First-principles data

Q: What does r²SCAN give for the (010) surface of Sc2CuGa2 [C2/m] (6.2 Å film)?
A: The density of states within about 0.2 eV of the Fermi level is 1.029 states/eV per atom.

Task: estimate the MS-PBEl result for LaY2In6 (10-10) [#191] (14.7 Å thick layer) (remark: doubtful).
Answer: density of states within about 0.2 eV of the Fermi level 0.575 states/eV per atom

Task: estimate the GGA-PBEsol result for BaMgAu [#189].
Answer: density of states within about 0.2 eV of the Fermi level 0.760 states/eV per atom, shear modulus (Hill average) 12.11 GPa, Young's modulus (Hill average) 32.82 GPa, elastic constant C11 44.08 GPa, elastic constant C12 31.06 GPa and elastic constant C13 33.09 GPa

Task: estimate the r²SCAN result for YCu4 (0 0 1) [#139] (4.4 Å thick layer).
Answer: density of states within about 0.2 eV of the Fermi level 0.577 states/eV per atom

Task: estimate the SOGGA result for Heusler MnRu2Ga (1 1 0) [#225] (8.4 Å thick layer) (remark: not the ground state).
Answer: density of states within about 0.2 eV of the Fermi level 0.836 states/eV per atom, spin polarisation near the Fermi level 28.22 % and largest spin moment on one atom 3.212 μB

Q: What does DFT-LDA give for the (001) surface of V6Mo2Mn [C2/m] (6.3 Å film)?
A: The density of states within about 0.2 eV of the Fermi level is 1.203 states/eV per atom.

Q: What does vdW-DF-cx give for Pd2PtGe2 (0 1 0) [#36] (6.8 Å thick layer)?
A: The density of states within about 0.2 eV of the Fermi level is 0.366 states/eV per atom.

Task: estimate the r²SCAN result for TiPd3 (1 0 0) [#139] (5.8 Å thick layer).
Answer: density of states within about 0.2 eV of the Fermi level 0.842 states/eV per atom

Q: What does PBEsol+SOC give for Nb2CoAl3 (10-10) [#194] (4.4 Å thick layer)?
A: The density of states within about 0.2 eV of the Fermi level is 0.872 states/eV per atom, the largest spin moment on one atom is 0.471 μB and the largest orbital moment on one atom, in size is 0.041 μB.

Q: What does r2SCAN+SOC give for HfIrAl2 (0 1 0) [#63] (4.8 Å thick layer)?
A: The density of states within about 0.2 eV of the Fermi level is 0.847 states/eV per atom.

Q: What does TASK give for a thin film exposing the (110) face of SrZrPt2 (roughly 10 angstroms thick, using the ordered phase's crystallographic axes)?
A: The density of states within about 0.2 eV of the Fermi level is 0.509 states/eV per atom.

Task: estimate the r2SCAN+D3(BJ) result for Au2Zn3 (11-20) [#164] (8.6 Å thick layer) (remark: doubtful).
Answer: density of states within about 0.2 eV of the Fermi level 0.292 states/eV per atom

Task: estimate the HSE result for Mn4AlSnC2 (11-20) [#187] (4.4 Å thick layer) (remark: not the ground state).
Answer: density of states within about 0.2 eV of the Fermi level 0.208 states/eV per atom, spin polarisation near the Fermi level -1.70 % and largest spin moment on one atom 3.188 μB

Task: estimate the N12 result for Sr2In3Bi2 (1 1 0) [#12] (9.5 Å thick layer).
Answer: density of states within about 0.2 eV of the Fermi level 0.457 states/eV per atom

Q: What does r2SCAN+rVV10 give for the (110) surface of Zr5Ru4Ni [P4/mmm] (4.5 Å film) (remark: doubtful)?
A: The density of states within about 0.2 eV of the Fermi level is 0.623 states/eV per atom.

Q: What does r2SCAN+rVV10 give for Ti5MnPt6 (0 0 1) [#71] (5.9 Å thick layer)?
A: The density of states within about 0.2 eV of the Fermi level is 0.966 states/eV per atom, the spin polarisation near the Fermi level is 8.93 % and the largest spin moment on one atom is 4.072 μB.